Calculated properties

[vdW-DF3-opt2] Zn9Ru2La3 in C2/m, neutral oxygen at an interstitial site, 28 atoms/cell: DOS near EF (about ±0.4 eV) = 0.576 states/eV per atom
[PBEsol+U] AmOCl(100) surface in P4/nmm, 3.9 Å slab: electron affinity χ = 4.10 eV
[DFT-r2SCAN] TiCuSrH6 in F-43m, neutral copper vacancy, 36 atoms/cell: DOS near EF (about ±0.4 eV) = 0.516 states/eV per atom, spin polarization around the Fermi energy = 81.15 %, total magnetic moment per cell = 2.919 μB, largest local magnetic moment (spin contribution) = 0.598 μB
[DFT-r2SCAN] LaAs2(001) surface in P2_1/c, 10.2 Å slab: IP = 3.65 eV